Computed values

Task: estimate the PBE0-D3(BJ) on r2SCAN+rVV10 geometries result for one He atom in ordinary-density a-SiO2 constructed with a bond-switching algorithm (in the ring of 7 Si and 7 O forming one cell's limiting constriction, whose centre lies 2.42 Å from the nearest atom of the undistorted network, shortest contact 2.46 Å for He···O) (remark: the same calculation in r2SCAN+rVV10 missed its lab check on average over such films; the glass is a bond-switching model).
Answer: activation energy for permeation, from the gas phase to the top of the easiest path through the glass 0.10 eV and migration barrier from the lowest-energy site to the highest saddle point on the most favorable path through the glass 0.14 eV